Computed values

Q: What does r2SCAN give for the (11-20) surface of AuIn2Sn2Sb [R-3m] (10.8 Å film) (remark: doubtful)?
A: The D(E) averaged from about 0.2 eV below to about 0.2 eV above EF is 0.492 states/eV per atom.

Task: estimate the r2SCAN+SOC result for the (010) surface plane of NbPtGe [P2₁/m] (5.8-Å-thick slab).
Answer: D(E) averaged from about 0.2 eV below to about 0.2 eV above EF 0.787 states/eV per atom

Q: What does HSEsol give for the (010) surface plane of Sc₂HfPd₃Ge₃ [Amm2] (17.4-Å-thick slab)?
A: The D(E) averaged from about 0.2 eV below to about 0.2 eV above EF is 0.385 states/eV per atom.

Q: What does HSE06 give for the (100) surface plane of Ba₂Pt₂In [C2/c] (10.1-Å-thick slab)?
A: The D(E) averaged from about 0.2 eV below to about 0.2 eV above EF is 0.465 states/eV per atom.

Task: estimate the PBEsol+SOC result for the (110) surface plane of CoFe [Pm3̄m] (4.0-Å-thick slab).
Answer: D(E) averaged from about 0.2 eV below to about 0.2 eV above EF 0.799 states/eV per atom, largest local spin magnetic moment μ_spin 2.794 Bohr magnetons and maximum absolute local orbital moment 0.086 Bohr magnetons

Q: What does HISS give for a (110) surface slab of TiTaMnIr (thickness ~9 Å, Pt replacing the outermost Ir atoms)?
A: The D(E) averaged from about 0.2 eV below to about 0.2 eV above EF is 0.368 states/eV per atom.

Q: What does BEEF-vdW give for the (101) surface plane of CoNbGe₂ [P4/nmm] (13.5-Å-thick slab)?
A: The D(E) averaged from about 0.2 eV below to about 0.2 eV above EF is 0.607 states/eV per atom.

Task: estimate the HSE12 result for Ag₅Cu₄ [Fmm2].
Answer: D(E) averaged from about 0.2 eV below to about 0.2 eV above EF 0.200 states/eV per atom

Task: estimate the PBEsol result for the (101̄0) surface plane of Ca₄Pt₃Ag [R3̄m] (5.7-Å-thick slab).
Answer: D(E) averaged from about 0.2 eV below to about 0.2 eV above EF 0.340 states/eV per atom

Q: What does PBEsol give for the (100) surface plane of BaMgAuGa₂ [Imm2] (8.9-Å-thick slab)?
A: The D(E) averaged from about 0.2 eV below to about 0.2 eV above EF is 0.729 states/eV per atom.

Task: estimate the r2SCAN result for the (100) surface of LaIrRhAs2 [P4/nmm] (8.6 Å film).
Answer: D(E) averaged from about 0.2 eV below to about 0.2 eV above EF 0.466 states/eV per atom

Task: estimate the OFR2 result for Y₂Rh₂Zn [Immm].
Answer: D(E) averaged from about 0.2 eV below to about 0.2 eV above EF 0.514 states/eV per atom

Task: estimate the PBEsol result for a (010) surface slab of manganese tetraboride (thickness: approx. 11 Å) (remark: doubtful).
Answer: D(E) averaged from about 0.2 eV below to about 0.2 eV above EF 0.331 states/eV per atom

Task: estimate the PBEsol result for the (100) surface plane of Ni₇Al [I4/mmm] (3.5-Å-thick slab).
Answer: D(E) averaged from about 0.2 eV below to about 0.2 eV above EF 1.486 states/eV per atom, spin polarization ratio near the Fermi energy -68.07 % and largest local spin magnetic moment μ_spin 0.711 Bohr magnetons

Q: What does PBEsol give for the (100) surface of RuB [Immm] (5.8 Å film)?
A: The D(E) averaged from about 0.2 eV below to about 0.2 eV above EF is 0.617 states/eV per atom.

Task: estimate the r2SCAN+rVV10 result for Fe₃Pt₄Ni₂ [C2/m].
Answer: D(E) averaged from about 0.2 eV below to about 0.2 eV above EF 0.600 states/eV per atom, spin polarization ratio near the Fermi energy -56.92 % and largest local spin magnetic moment μ_spin 3.385 Bohr magnetons